{"compound": "FK₃O₄Te", "space_group": "#215", "method": "DFT (r2SCAN)", "energy above the convex hull [meV per atom]": 49, "cohesive energy per atom [eV atom⁻¹]": 3.71, "crystal density [g/cm3]": 3.00, "formation energy with SOC [eV atom⁻¹]": -1.807}